Σ67 (337)[1-10] symmetric tilt grain boundary in rock-salt TiC by LAK + Landauer transport (remark: the same calculation in r2SCAN missed its lab check on pure metals' clean boundaries) => AR 25.8 fΩ m², R̄ 89.5 %, G/A (Landauer) 0.03472 ×10¹⁵ S/m²
Al-on-Rh point defect in the 52.2° asymmetric (3 $\bar{4}$ 0)//(2 $\bar{1}$1 10) Σ75 grain boundary of RhAl (CsCl structure), antisite coverage 1.5 atoms/nm², most stable arrangement identified by LAK + Landauer transport (remark: the same calculation in r2SCAN missed its lab check on pure metals' clean boundaries; a lower structure may exist) => AR 4.34 fΩ m², mean reflection coefficient for electrons arriving from the (3 $\bar{4}$ 0) grain 63.9 %, mean reflection coefficient for electrons arriving from the (2 $\bar{1}$1 10) grain 63.6 %, G/A (Landauer) 0.1469 ×10¹⁵ S/m²